Computed values

Compound; Symmetry; Case; Functional; Remark; Defect formation enthalpy ΔHf [eV]
MoWSe2Te2; Pmm2; neutral vacancy on the Te sublattice (VTe) (next to 3 Mo), 24-atom supercell, referenced to the pure elements; HSE06; doubtful: it includes the strain energy of another functional's geometry; 2.92
Sn3Zr2S5Se5; P3m1; neutral vacancy on the Se sublattice (VSe) (site 1 of 5), 45-atom supercell, referenced to the pure elements; rVV10; -; 0.96
In2ScS4; Imma; neutral Cu interstitial (Cu_i), 28-atom supercell, referenced to the pure elements; PBEsol; -; 0.12
Al3In3P5Sb; Cm; neutral vacancy on the P sublattice (VP) (site 1 of 5), 36-atom supercell, referenced to the pure elements; HSE06; doubtful: it includes the strain energy of another functional's geometry; 4.38
ScIrCoB2; I-4m2; neutral B vacancy, 25-atom cell, from the pure elements; r2SCAN+rVV10; -; 2.64
Y6As2PS3; P-1; neutral vacancy on the As sublattice (VAs), 36-atom supercell, referenced to the pure elements; r2SCAN; -; 4.03
Sn4Ge4SeTe7; P1; neutral antisite Se on the Te sublattice (SeTe) (site 3 of 7), 32-atom supercell, referenced to the pure elements; HSE06; doubtful: it includes the strain energy of another functional's geometry; -0.10
Fe3Co3Ga2; Pmmm; neutral Ga-on-Fe antisite (next to 6 Co and 2 Fe), 32-atom cell, from the pure elements; r2SCAN; -; 0.22
HfSnS2Te2; P-3m1; neutral Sn vacancy, 24-atom cell, from the pure elements; r2SCAN+D3(BJ); -; 3.81
Al2In2PAs3; Amm2; neutral Al self-interstitial (Al_i), 32-atom supercell, referenced to the pure elements; MACE-MPA-0 (machine-learned potential); -; 1.95
Al3BP2As2; R3m; neutral vacancy on the B sublattice (VB), 32-atom supercell, referenced to the pure elements; r2SCAN; doubtful; 1.02
Ga3Sc7N2; Cmmm; neutral Ga self-interstitial (Ga_i), 24-atom supercell, referenced to the pure elements; PBEsol; -; 1.11
Ga4Co2Hf3; P3; neutral antisite Hf on the Ga sublattice (HfGa) (12-fold site), 27-atom supercell, referenced to the pure elements; r2SCAN; -; 1.07
GaNaK2I4; P2/m; neutral antisite Na on the K sublattice (NaK) (site 1 of 2), 32-atom supercell, referenced to the pure elements; LDA; doubtful: it includes the strain energy of another functional's geometry; 0.75
NaMo6Se8; R-3; neutral Se vacancy (next to 4 Mo), 30-atom cell, from the pure elements; HSE06; doubtful: it includes the strain energy of another functional's geometry; 2.56
Zn7HgSeTe7; Pm; neutral vacancy on the Zn sublattice (VZn) (site 2 of 7), 32-atom supercell, referenced to the pure elements; r2SCAN+D3(BJ); -; 2.41